{"compound": "half-Heusler SnCuMg", "method": "r²SCAN", "high-energy cut-off of the phonon spectrum [meV]": 30}